Computed values

compound; space group; case; theory; remark; surface energy γ [J/m2]
In2PSb; R3m; (11-20) surface, 4.4 Å film; DFT-PBE; doubtful: it includes the strain energy of another functional's geometry; 0.3
gallium aluminum nitride (GaAlN2); P3m1, no. 156; (11-20)-oriented surface, 7.9 Å thick film; PET-OMat-S (machine-learned potential); -; 2.0
La2Na2Sb2O; Imm2, no. 44; (100)-oriented surface, 9.4 Å thick film; MACE-MPA-0 (machine-learned potential); -; 0.5
Sb4S3Te3; C2/m, no. 12; (010)-oriented surface, 8.1 Å thick film; revPBE; doubtful: it includes the strain energy of another functional's geometry; 0.2
sodium niobium oxide (NaNbO2); P6_3/mmc, no. 194; (11-20)-oriented surface, 7.4 Å thick film; revPBE; doubtful: it includes the strain energy of another functional's geometry; 1.7
wurtzite CdTe; P63mc; (10-10) surface, 4.0 Å film; SevenNet-l3i5 (machine-learned potential); -; 0.1
intermetallic In2Bi; P-6m2, no. 187; (11-20)-oriented surface, 8.1 Å thick film; DFT-r2SCAN; doubtful: it includes the strain energy of another functional's geometry; 0.3
Ag2Cd; Immm; (100) surface, 9.1 Å film; PET-OMat-S (machine-learned potential); -; 0.8
alpha-molybdenum digermanide; -; (010)-oriented surface, 6.9 Å thick film; DFT-PBE; -; 1.7
Cd5SeTe4; R3m; (010) surface, 9.1 Å film; DFT-PBE; doubtful: it includes the strain energy of another functional's geometry; 0.2
GeSi2N4; P2_1/m, no. 11; (010)-oriented surface, 7.4 Å thick film; DFT (LDA); doubtful: it includes the strain energy of another functional's geometry; 2.9
barium manganese antimonide (BaMn2Sb2); I4/mmm, no. 139; (101)-oriented surface, 8.4 Å thick film; SevenNet-l3i5 (machine-learned potential); not the ground state; 0.4
intermetallic LiAg2Cd; Fm-3m, no. 225; (110)-oriented surface, 4.6 Å thick film; DFT-PBEsol; -; 0.8
GeTiO4; Cmmm, no. 65; (100)-oriented surface, 6.5 Å thick film; DFT (LDA); doubtful: it includes the strain energy of another functional's geometry; 0.7
tantalum indium selenide (TaInSe2); P-6m2, no. 187; (11-20)-oriented surface, 6.8 Å thick film; DFT-PBEsol; -; 0.9
BN; F-43m; (110) surface, 10.2 Å film; WC; doubtful: it includes the strain energy of another functional's geometry; 3.4